Calculated properties

When the band of the O-H stretch of weakly hydrogen-bonded OH bonded to Si (the lower in wavenumber of 2 such; one mode per cell) at the reacting site after the step O-H* + HfCl4 → O-HfCl3* + HCl on α-cristobalite SiO2(101) with 4.9 single silanols per nm² (1.6 nm² cell) is calculated with DFT-PBEsol (remark: not checked against measurements; the product may have lower forms), the surface-normal component of the infrared intensity per cell is 130 km/mol.

We ran DFT-PBEsol on the band of the wag of BH2 bonded to Ge and Si (mixed with the Ge-B stretch of BH2 bonded to Ge and Si; bend of SiH bonded to B and two Si; the lower in wavenumber of 2 such; one mode per cell) at the reacting site after the step BH3(g) → BH2* + H* (at the two atoms of one dimer (bare Si and bare Ge)) on otherwise H-covered Si(001)-2×1 (2.4 nm² cell) (remark: not checked against measurements; the product may have lower forms; rough, from few k-points) and found that its sum of the two in-plane components of the infrared intensity per cell is 32 km/mol.